1T-VSe2, uniaxial strain ε = -2% along [0001] by AM05+SOC → magnetic moment per atom 0.22 μB per atom
2H-ZnS, uniaxially strained by -2.4% along [11-20], zero transverse strain by r²SCAN → avg. NN distance rNN 2.313 Å, shortest Zn–neighbor distance in the first coordination shell 2.313 Å, longest Zn–neighbour distance in the first coordination sphere 2.320 Å